First-principles data

BaPtAs2 (space group Cmcm), r2SCAN structure, axes c < a < b
functional: r²SCAN + Boltzmann transport with a constant mean free path
remark: this method missed its lab check; so anisotropic that a polycrystal's value can lie far from the mean
effective carrier density derived from the magnitude of the averaged Hall coefficient at 295 K: 2.72 ×10²² cm⁻³
Hall-effect mobility at 295 K per nm of carrier mean free path: 1.03 cm2/V·s

AuGa (space group Pnma), r2SCAN structure, axes b < a < c
functional: r²SCAN+SOC + Boltzmann transport with a constant mean free path
remark: the same calculation in r2SCAN missed its lab check; so anisotropic that a polycrystal's value can lie far from the mean
effective carrier density derived from the magnitude of the averaged Hall coefficient at 295 K: 17.7 ×10²² cm⁻³
Hall-effect mobility at 295 K per nm of carrier mean free path: 0.258 cm2/V·s